DFT results

- sellaite (MgF2), (001)-oriented surface, 4.6 Å film: PET-MAD-S 1.6 (machine-learned potential) γ_surf 1.27 J/m2
- hexagonal CdSe(10-10) surface, 15.2 Å film: PET-OMat-S (machine-learned potential) γ_surf 0.24 J/m2
- V2STe2(11-20) surface (No. 187), 3.8 Å film: DFT-PBEsol γ_surf 0.78 J/m2
- InBP2(11-20) surface (No. 160), 7.2 Å film: PBE+D3(BJ) (remark: doubtful: it includes the strain energy of another functional's geometry) γ_surf 0.33 J/m2
- B2 ScAg(110) surface (No. 221), 12.0 Å film: PW91 (remark: doubtful: it includes the strain energy of another functional's geometry) γ_surf 1.13 J/m2
- CsMn2P2 (I4/mmm), (101) surface, 7.3 Å film: DFT-PBEsol γ_surf 0.96 J/m2
- AgSbTe2 (R-3m), (11-20) surface, 8.6 Å film: DFT-PBEsol γ_surf 0.43 J/m2
- ordered Hf0.5Zr0.5N(11-20) surface (No. 187), 4.7 Å film: DFT-PBEsol γ_surf 2.81 J/m2
- K(111) surface (No. 229), 21.4 Å film: RPBE (remark: doubtful: it includes the strain energy of another functional's geometry) γ_surf 0.11 J/m2 [measured: K (bcc, Im-3m): mean surface energy 0.149 J/m²]
- TiMo3C2N2(11-20) surface (No. 164), 7.1 Å film: DFT (LDA) γ_surf 3.50 J/m2
- MnNiS2(10-10) surface (No. 166), 4.8 Å film: DFT (LDA) γ_surf 0.02 J/m2
- CoCu(001) surface (No. 10), 22.3 Å film: DFT-PBEsol γ_surf 1.97 J/m2
- cinnabar CdTe(10-10) surface, 9.1 Å film: DFT-PBE (remark: doubtful: it includes the strain energy of another functional's geometry) γ_surf 0.31 J/m2
- PtCu2 (P21/m), (010) surface, 6.8 Å film: MEAM (force field) γ_surf 1.76 J/m2
- MgAgAs-type YAuPb(110) surface, 11.9 Å film: PET-MAD-S 1.6 (machine-learned potential) γ_surf 1.08 J/m2
- ordered GaP0.2As0.8(11-20) surface (No. 160), 4.0 Å film: MACE-MPA-0 (machine-learned potential) γ_surf 0.55 J/m2
- lautite (CuAsS) (No. 62), (100)-oriented surface, 5.7 Å film: DFT-PBE γ_surf 0.33 J/m2
- ordered Hf0.5Ti0.5O2(100) surface (No. 12), 10.0 Å film: MACE-MPA-0 (machine-learned potential) γ_surf 1.09 J/m2
- AlN(110) surface (No. 225), 21.5 Å film: LAK (remark: doubtful: it includes the strain energy of another functional's geometry) γ_surf 3.43 J/m2
- wurtzite BN(11-20) surface, 5.1 Å film: DFT-PBE (remark: doubtful: it includes the strain energy of another functional's geometry) γ_surf 2.12 J/m2
- TaW2(010) surface (No. 69), 6.9 Å film: PET-OMat-S (machine-learned potential) γ_surf 2.97 J/m2
- zincblende CdS(110) surface (No. 216), 10.5 Å film: rSCAN (remark: doubtful: it includes the strain energy of another functional's geometry) γ_surf 0.45 J/m2
- Al2NP (P-4m2), (100) surface, 16.0 Å film: PBEsol+D3 (remark: doubtful: it includes the strain energy of another functional's geometry) γ_surf 1.24 J/m2
- Mg4Sb2O (I4/mmm), (001) surface, 7.2 Å film: MACE-MPA-0 (machine-learned potential) γ_surf 0.39 J/m2
- ordered Hf0.5Zr0.5O2(010) surface (No. 7), 5.2 Å film: DFT-r2SCAN γ_surf 1.34 J/m2
- Ga2Cu(110) surface (No. 225), 8.1 Å film: DFT-PBEsol γ_surf 1.08 J/m2
- ordered Ga0.6Al0.4Sb(100) surface (No. 44), 6.5 Å film: PET-OMAD-S (machine-learned potential) γ_surf 0.56 J/m2
- Co2NiSi6(100) surface (No. 139), 5.6 Å film: DFT (LDA) (remark: doubtful: it includes the strain energy of another functional's geometry) γ_surf 1.97 J/m2
- MoSi(001) surface (No. 198), 4.8 Å film: DFT-PBEsol γ_surf 2.33 J/m2
- Au(111) surface (No. 225), 7.2 Å film: PET-OMat-S (machine-learned potential) γ_surf 0.66 J/m2 [measured: Au (Fm-3m): mean surface energy 1.39 J/m² (at melting point)]
- TaW(010) surface (No. 65), 9.2 Å film: DFT-PBE γ_surf 2.70 J/m2
- TaWSi4 (Cmmm), (100) surface, 9.1 Å film: vdW-DF-C09 (remark: doubtful: it includes the strain energy of another functional's geometry) γ_surf 2.74 J/m2